A (110)-oriented film of tantalum carbide (about 8 Å thick, with Zr for the outermost Ta) was studied in r2SCAN, where its work function φ equals 3.08 eV.

The (1 1 0) surface plane of CoPd2Ni2 [No. 107] (3.7 Å film) was studied in PBEsol, where its work function φ equals 5.05 eV.

Within PBEsol, the (111) surface of L12 TiPd3 [Pm-3m] (6.7 Å film) is found to have a work function φ of 5.02 eV.

The (010) surface of PtPdGe2 [Pmn21] (5.8 Å film) was studied in PBEsol, where its work function φ equals 4.76 eV.